Computed values

non-crystalline InGaZnO₄, O atom (bonded to 1 In and 2 Ga; 2.88 Å from the defect) at an O vacancy (charge +2; the missing O was bonded to 2 In and 1 Ga; nearest metals Ga at 2.1 Å, In at 2.5 Å, In at 2.5 Å, Ga at 2.6 Å and Ga at 3.3 Å) by HSE06 on r2SCAN geometries (remark: such values missed their lab check; a learned potential made the glass) → ¹⁷O quadrupole coupling constant (C_Q) 4.42 MHz